Calculated properties

Formula	Space group	Method	Heat of formation [eV/atom]
Pt8Au	Immm	r²SCAN	0.0
half-Heusler TiRhBi	-	r²SCAN	-0.6
RbCaSb	P4/nmm	r2SCAN+rVV10	-1.0
PmPdSb	F-43m	r2SCAN+rVV10	-1.2
LiZrRuSb	F-43m	r²SCAN	-0.7
Rb2K2PdO4	C2/m	r²SCAN	-1.1
CaNi2In2	P4/nmm	r²SCAN	-0.2
K2CrF5	Pnma	r2SCAN+U	-3.1
CuNiFeTe3	P21/m	r2SCAN+rVV10	-0.1
Ce2Ac3UN6	C2/m	r²SCAN	-1.5
In2Hf3S6	C2/m	r²SCAN	-1.4
C16H22N10O10	P-1	r2SCAN+rVV10	-0.1
CaYGa3	Cmcm	r²SCAN	-0.6
Ag4NiF7	P-1	r2SCAN+U	-1.5
TaPdTe2	P21/c	r2SCAN+rVV10	-0.4
Ca5In	C2/m	r²SCAN	-0.2
Ta3Nb2W	Imma	r²SCAN	0.0
GaAlBi	P21/m	r²SCAN	0.1
SrNiRhAs2	I-4m2	r²SCAN	-0.8
Ba3SiBr2	C2/m	r2SCAN+rVV10	-1.5
La5Fe2Cu	I4/mcm	r²SCAN	0.1
Ba2Pt7Ga12	P-6	r²SCAN	-0.7
Rb3Sr2US6	C2/m	r2SCAN+rVV10	-1.9
Rb2MoS3	P-1	r2SCAN+rVV10	-1.1